Within DFT-PBEsol, SnHfF$_6$ (space group Fm$\bar{3}$m, No. 225) is found to have a hole effective mass (harmonic mean over directions) of 0.681 m₀, a shear modulus (VRH average) of 15.86 GPa, a polycrystalline Young's modulus (Hill) of 43.49 GPa, an elastic constant C$_{11}$ of 130.9 GPa and an elastic constant C$_{12}$ of 19.19 GPa. Within PET-OMat-S (machine-learned potential), Sn$_2$Pb$_2$CGe$_3$ (space group Pmm2, No. 25) is found to have a frequency of the lowest Γ-point optical mode (negative values denote imaginary frequencies) of 30.89 cm⁻¹. Within BEEF-vdW, BaSrCu2S2F2 (space group P4mm) (+1.2% shear strain between [110] and [001]) is found to have a strain energy E$_s$ of 0.260 meV/atom and a shearing stress of 0.373 GPa. AgGaAl5 (space group P4/mmm) was studied in DFT-PBEsol, where its bulk elastic modulus equals 78 GPa. ScZn$_3$GaO$_6$ (space group R3m, No. 160) was studied in PBE0, where its calculated direct gap E$_g$,dir equals 4.100 eV. TiW5Sb2 (space group P-4m2) was studied in r2SCAN+SOC, where its formation enthalpy equals 0.28 eV per atom. Within HISS, HgZn$_3$Se$_3$Te (space group P3m1, No. 156) is found to have a mean atomic volume of 25.5 Å³ per atom. MgHg3O4 (space group P-43m) was studied in DFT (r2SCAN), where its frequency of the lowest Γ-point optical mode (negative values denote imaginary frequencies) equals 27.83 cm⁻¹.